| Formula | Space group | System | Theory | Remark | C_Q(²⁵Mg) [MHz] | Spin-up minus spin-down electron count in the atom's Voronoi cell [electrons] |
|---|---|---|---|---|---|---|
| MgO | Fm-3m | Li on Mg's site next to Na on Mg's site, charge -1, spin 1/2, about Cs symmetry, nucleus: Mg with 6 O at 2.03 to 2.12 Å, 2.11 Å from the atom with the most spin | r2SCAN on HSE06 geometries | HSE06, which gave the structure, may spread the hole too far | -2.26 | 0.000 |